DD-PBE0 on HSE06 geometries run on monoclinic ZrO2, vacancy-F pair (VO–FO), charge 0, spin 1/2, on the O site with 4 Zr at a mean 2.21 Å and the O site with 3 Zr at a mean 2.09 Å, about C1 symmetry, nucleus: Zr with 6 O at 2.09 to 2.26 Å, 3.34 Å from the atom with the most spin (remark: hardly checked against measurements for such a metal; much of the isotropic part may be the PAW potential's error; the isotropic part is numerically unsure by about 3 MHz; the orbital term is left out, and may be large; the isotropic part lacks core polarization) finished: a_iso(⁹¹Zr) = 24.0 MHz